DFT results

crystal & system & functional & remark & result \\
\hline
surface-hydroxylated anatase TiO$_{2}$(001) (4.7 OH_t/nm²) & surface O atom (bonded to H and 2 Ti; 0.8 Å below the adsorbate-free surface's top heavy atom) beside intact adsorbed EtCOOH, coverage 0.78 per nm² & r2SCAN+rVV10 & the real surface's full reconstruction is left out & bond distance R(O–H) 0.97 Å; smallest bonded O–Ti distance 1.92 Å; longest O–Ti bond 2.58 Å \\
hydroxylated hexagonal La$_{2}$O$_{3}$(0001) (10.0 OH/nm²) & O atom (in CH4AlO; bonded to H and Al, and to La of the surface; accepting 2 H bonds from O) of the adsorbed product of the step O-AlMe2* + H2O → O-AlMe(OH)* + CH4 (earlier: AlMe3 monomer binds at O-H and loses Me as CH4), coverage 0.83 per nm² & r2SCAN+rVV10 & one of several forms of this termination; the surface is metastable, as it has a lower form; the product may have lower forms & bond distance R(O–H) 0.96 Å; bond distance R(O–Al) 1.79 Å; O–La bond length to the surface 2.83 Å; shortest HB length r$_{HB}$ (H to acceptor, accepted from O–H) 2.04 Å; z coordinate relative to the highest non-hydrogen atom of the slab without adsorbate 1.0 Å \\